First-principles data

formula; space group; case; theory; result
HfSn₂S₆; -; nanosheet; AM05; electron affinity χ 5.81 eV
Mo₂S₃Se; P3̄m1; neutral V_{Mo} center (next to 6 S), 36-atom simulation cell; PBE+D3(BJ); "mean outward NN displacement Δr around the defect 0.057 Å; largest displacement of a host atom 0.101 Å"